First-principles data

[SevenNet-0 (machine-learned potential)] orthorhombic ZrTiNbN3 in Imm2: lowest ω_opt(Γ) (< 0 if imaginary) = 65.65 cm^-1
[PBE] monoclinic ordered Sn0.2Ge0.4Si0.4 in Cm, point defect As_Si (site 3 of 4), 1 out of 12 (remark: doubtful): substitutional energy = 0.02 eV